Simulation summary

Y3IrAl3SnGe in P3, neutral C interstitial, 27-atom cell / HISS+SOC / DOS within ~0.4 eV of E$_{F}$ 0.234 states/eV per atom